Calculated properties

compound & space group & case & functional & remark & result \\
\hline
Cd$_2$HgTe$_4$Zn & P3m1, no. 156 & P3m1 site ordering, fraction of unlike pairs = 20% & DFT-PBEsol & - & calculated VBM–CBM gap 0.20 eV \\
alpha-MnTe & - & biaxially strained by -3% in the (0001) plane & SevenNet-l3i5 (machine-learned potential) & doubtful: it relaxed to a cell whose proportions differ from the given one's by over 8% & E$_{strained}$ − E$_{unstrained}$ 10.79 meV per atom; direction-averaged in-plane stress σ$_{ip}$ (positive for tension) -2.255 GPa \\
ordered HfSe$_{0.5}$S$_{0.5}$ & Imm2, no. 44 & - & DFT-PBEsol & - & volume 17.7 Å³ per atom \\
AsLiN$_4$NaP & I$\bar{4}$, no. 82 & -0.75% [001] uniaxial strain & DFT-PBEsol & - & volume 10.9 Å³ per atom \\